DFT results

| Formula | Space group | Functional | Result |
|---|---|---|---|
| Sc6Si2SbSe3 | C2/m | r²SCAN | elastic constant (C46) -9.0 GPa |
| Cr2CoIr | I4/mmm | r²SCAN | interband ε2 (0.5 eV) 96; interband ε2 (0.75 eV) 66; interband ε2 (1 eV) 58; interband ε2 (1.25 eV) 40; interband ε2 (1.5 eV) 31; interband ε2 (2 eV) 32 |
| LuCo3B2 | P6/mmm | r²SCAN | quadrupole coupling size (Co) 48.9 MHz; highest NQR line (Co) 10.2 MHz; field gradient Vzz (B) -0.31 ×10²¹ V/m²; field gradient's asymmetry (B) 0.03; quadrupole coupling size (B) 0.308 MHz; highest NQR line (B) 0.154 MHz |
| K6InSn2 | R-3m | r²SCAN | resistivity times mean free path along worst axis 149 ×10⁻¹⁶ Ω m² |